Calculated properties

Crystal, Space group, System, Theory, Remark, Isotropic ¹⁹F hyperfine coupling a [MHz], Axial ¹⁹F hyperfine coupling b (A∥ = a + 2b) [MHz]
Hf1 O2, "Pca2₁, No. 29", "fluorine substituting for oxygen adjacent to fluorine substituting for oxygen, charge +1, spin 1/2, on the O site with 3 Hf at a mean 2.10 Å and the O site with 3 Hf at a mean 2.10 Å, about C1 symmetry, nucleus: F with 3 Hf at 2.14 to 2.31 Å, part of the defect, 2.31 Å from the atom with the most spin", PBEsol on HSE06 geometries, this charge is never the stable one; the electron may be partly the host's own; in a test radical the isotropic part was over 25% off the all-electron value, 157, 29.6